Computed values

SevenNet-0 (machine-learned potential) gives a (11-20)-oriented surface of RhCu (space group P-6m2) (5.3 Å film) a surface energy of 1.83 J/m2.
r2SCAN gives a (100)-oriented surface of Fe3NiP2 (space group Pmn21) (5.3 Å film) an average DOS within approximately ±0.2 eV of the Fermi level of 0.629 states/eV per atom, a spin polarization ratio near the Fermi energy of -21.52 % and a maximum spin magnetic moment on a single atom of 2.745 Bohr magnetons.
LDA predicts that a (110)-oriented surface of VCoSi (space group F-43m) (7.6 Å film) has a workfunction of 4.69 eV.
LDA gives a (100)-oriented surface of BaNi2PAs (space group I4mm) (7.9 Å film) a workfunction of 3.89 eV.
r2SCAN gives a neutral germanium vacancy (V_Ge) in Ge3N4 (space group I-43d) (28-atom cell) a total magnetic moment per cell of 4 Bohr magnetons and a maximum spin magnetic moment on a single atom of 0.295 Bohr magnetons.
BLYP gives a neutral native antimony interstitial (Sb_i) in half-Heusler IrMnSb (24-atom cell) an average DOS within approximately ±0.4 eV of the Fermi level of 0.479 states/eV per atom, a spin polarization ratio near the Fermi energy of 25.49 %, a total magnetic moment per cell of 27.8 Bohr magnetons and a maximum spin magnetic moment on a single atom of 3.713 Bohr magnetons.
PW91 gives a (010)-oriented surface of InAlGa2S6 (space group Cm) (5.5 Å film) a theoretical band gap E_g of 1.59 eV.
PET-OMAD-S+D3(BJ) (machine-learned potential) gives a sheet of Sn2SSe3 (space group P21/m) (1 layer) a formation enthalpy of -0.28 eV per atom.